Rh(MeCp)(chd) adsorbed on Rh(111) precovered with 7.6 CO per nm², 1.57 nm² cell, chd: 1,3-cyclohexadiene
functional: rev-vdW-DF2
smallest bond length between C of the adsorbate and Rh of the surface: 2.27 angstrom
max. Rh-C bond length (adsorbate): 2.39 angstrom
largest C-C bond length inside the adsorbate: 1.54 angstrom